Relaxed structures from a DFT study of the aqueous cleavage of the Si-N bond of SiF3-NHCH3 (a cluster model of SiCN) by HF2⁻; 3 further explicit waters

They can include metastable forms and fragments. Learned potentials proposed many of the starting structures.

The reactants' complex (1 C, 5 F, 11 H, 1 N, 3 O and 1 Si atoms, charge -1, singlet), relaxed in B3LYP-D4 in a continuum of water:
22
pbc="F F F"
C 1.732 -1.371 -0.071
N 0.712 -0.875 -1.001
Si 0.939 0.24 -2.198
F -0.258 0.228 -3.247
F 2.295 -0.009 -3.003
F 1.07 1.78 -1.763
F -1.917 -1.584 -0.06
F -1.454 -1.502 2.178
O -0.018 0.7 2.684
O -2.522 0.98 -0.806
O -0.628 2.451 0.656
H 1.627 -2.458 0.065
H 1.655 -0.887 0.916
H 2.74 -1.178 -0.466
H 0.916 0.44 2.666
H -1.869 1.507 -0.293
H -0.249 -1.127 -0.738
H 0.128 2.471 0.049
H -1.686 -1.552 1.093
H -2.338 0.051 -0.552
H -0.36 1.828 1.377
H -0.517 -0.134 2.513

The products' complex (1 C, 5 F, 11 H, 1 N, 3 O and 1 Si atoms, charge -1, singlet), relaxed in B3LYP-D4 in a continuum of water:
22
pbc="F F F"
C 1.354 -1.105 -2.33
N 0.239 -0.161 -2.087
Si -1.575 -0.368 0.978
F -3.085 -1.065 1.365
F -1.117 -1.766 0.116
F -2.025 1.073 1.841
F -0.926 -1.014 2.422
F -2.272 0.295 -0.446
O 2.258 -0.97 1.214
O -0.34 3.145 1.522
O -0.001 0.344 0.548
H 1.186 -2.008 -1.731
H 1.394 -1.364 -3.395
H 2.293 -0.628 -2.024
H 0.348 0.699 -2.636
H 0.162 3.297 2.336
H 2.166 -1.25 2.136
H 1.406 -0.501 1.008
H -0.667 -0.57 -2.341
H 0.086 1.284 0.78
H -1.055 2.524 1.78
H 0.17 0.107 -1.056

An intermediate (1 C, 5 F, 11 H, 1 N, 3 O and 1 Si atoms, charge -1, singlet), relaxed in B3LYP-D4 in a continuum of water:
22
pbc="F F F"
C 1.376 -1.811 -1.348
N 0.769 -0.583 -0.842
Si 1.084 1.029 -1.254
F 0.26 1.835 -2.423
F 2.335 0.696 -2.32
F 2.057 2.009 -0.369
F -1.713 -1.698 0.777
F -0.813 -1.126 2.798
O 0.17 1.309 2.456
O -2.589 0.45 -0.474
O -0.28 1.616 -0.097
H 1.613 -2.498 -0.518
H 2.31 -1.591 -1.877
H 0.709 -2.348 -2.047
H 1.12 1.298 2.649
H -3.325 0.849 0.015
H -0.014 -0.777 -0.222
H -0.088 1.518 0.892
H -1.259 -1.417 1.809
H -2.371 -0.388 0.01
H -1.203 1.237 -0.259
H -0.148 0.389 2.643

An intermediate (1 C, 5 F, 11 H, 1 N, 3 O and 1 Si atoms, charge -1, singlet), relaxed in B3LYP-D4 in a continuum of water:
22
pbc="F F F"
C 0.39 -2.029 0.245
N 0.62 -0.629 0.67
Si -0.598 0.251 1.932
F -1.52 0.772 0.578
F 0.421 1.618 1.731
F -1.553 -1.134 2.035
F -1.589 1.105 2.989
F 0.391 -0.308 3.188
O -1.693 -0.121 -1.975
O 0.897 0.603 -2.531
O 1.389 2.652 -0.678
H 0.408 -2.686 1.122
H 1.173 -2.34 -0.461
H -0.589 -2.106 -0.242
H 1.555 -0.566 1.085
H -1.72 0.201 -1.048
H -2.331 0.43 -2.454
H 1.438 -0.199 -2.472
H -0.034 0.298 -2.395
H 0.672 -0.045 -0.171
H 1.236 1.918 -1.315
H 1.037 2.317 0.169

An intermediate (1 C, 5 F, 11 H, 1 N, 3 O and 1 Si atoms, charge -1, singlet), relaxed in B3LYP-D4 in a continuum of water:
22
pbc="F F F"
C -1.486 -0.433 -1.812
N -0.765 -0.907 -0.623
Si -1.191 -0.587 1.022
F -0.369 -2.004 1.531
F -0.219 0.286 2.016
F -1.997 0.863 0.606
F -2.561 -1.135 1.732
F 3.163 0.378 0.596
O 2.421 -2.083 1.688
O 1.424 0.808 -0.979
O -0.272 2.849 -0.329
H -1.546 0.663 -1.82
H -2.514 -0.83 -1.877
H -0.943 -0.745 -2.716
H -0.403 -1.849 -0.762
H 2.397 0.588 -0.089
H 2.694 -1.216 1.326
H 1.446 -2.067 1.647
H 0.726 0.102 -0.851
H 0.935 1.645 -0.765
H -0.951 2.259 0.057
H 0.012 3.417 0.404

An intermediate (1 C, 5 F, 11 H, 1 N, 3 O and 1 Si atoms, charge -1, singlet), relaxed in B3LYP-D4 in a continuum of water:
22
pbc="F F F"
C -0.397 -1.662 -1.023
N -0.889 -0.547 -0.171
Si -1.147 -0.889 1.688
F 0.432 -1.265 1.798
F -1.362 -1.148 3.312
F -2.226 -2.04 1.305
F -1.658 0.653 1.825
F 0.908 1.474 -0.57
O 0.065 3.072 1.335
O 0.711 1.366 -3.182
O 2.82 -0.031 0.423
H -0.312 -1.319 -2.063
H -1.096 -2.506 -0.973
H 0.589 -1.981 -0.667
H -1.777 -0.211 -0.56
H 0.791 1.405 -2.192
H -0.608 2.52 1.762
H 0.402 2.496 0.599
H 0.548 0.432 -3.376
H -0.228 0.259 -0.284
H 2.126 0.56 0.032
H 2.309 -0.638 0.981

An intermediate (1 C, 5 F, 11 H, 1 N, 3 O and 1 Si atoms, charge -1, singlet), relaxed in B3LYP-D4 in a continuum of water:
22
pbc="F F F"
C -1.156 -1.408 -0.959
N -0.006 -0.508 -1.119
Si 1.67 -1.014 -1.214
F 2.214 -1.835 -2.54
F 1.342 -2.493 -0.447
F 2.044 0.469 -2.018
F 1.568 2.624 1.309
F 0.08 -0.79 2.967
O -0.16 0.874 1.165
O -2.657 1.899 1.183
O 2.785 -0.667 -0.012
H -2.081 -0.814 -0.892
H -1.267 -2.119 -1.797
H -1.062 -1.989 -0.032
H -0.215 0.227 -1.794
H 3.218 0.19 -0.133
H -0.072 0.371 0.268
H -3.279 1.25 0.816
H -2.731 2.666 0.593
H -1.076 1.264 1.173
H 0.865 1.922 1.247
H -0.022 -0.12 2.238

An intermediate (1 C, 5 F, 11 H, 1 N, 3 O and 1 Si atoms, charge -1, singlet), relaxed in B3LYP-D4 in a continuum of water:
22
pbc="F F F"
C -1.521 -0.096 2.04
N -0.464 -0.195 1.001
Si 1.188 0.816 1.268
F 0.248 2.154 1.217
F 1.343 0.041 2.699
F 2.533 1.757 1.594
F -1.424 -1.441 -2.449
F -1.625 0.63 -1.498
O 0.701 1.814 -2.288
O 0.935 -2.012 -1.308
O 1.85 0.2 -0.101
H -1.817 0.954 2.156
H -2.396 -0.689 1.742
H -1.134 -0.471 2.996
H -0.232 -1.186 0.874
H -0.874 0.105 0.098
H -0.179 1.446 -2.054
H 1.297 1.368 -1.659
H 0.085 -1.86 -1.786
H 1.566 -2.295 -1.987
H -1.549 -0.44 -2.005
H 1.469 -0.601 -0.553

An intermediate (1 C, 5 F, 11 H, 1 N, 3 O and 1 Si atoms, charge -1, singlet), relaxed in B3LYP-D4 in a continuum of water:
22
pbc="F F F"
C 1.77 -0.668 0.506
N 1.091 0.418 1.248
Si -0.885 0.536 1.326
F -0.839 -0.493 2.67
F -0.584 1.889 2.323
F -0.798 1.558 -0.059
F -2.551 0.791 1.467
F -1.155 -3.166 0.87
O -0.835 -0.802 -2.467
O 0.687 1.5 -2.323
O -1.085 -0.86 0.296
H 1.462 -1.637 0.916
H 2.86 -0.564 0.595
H 1.487 -0.622 -0.551
H 1.408 0.395 2.222
H -0.296 0.015 -2.587
H -1.672 -0.618 -2.92
H 0.207 1.664 -1.484
H 0.453 2.243 -2.899
H 1.426 1.317 0.89
H -1.118 -2.144 0.641
H -1.032 -0.751 -0.68
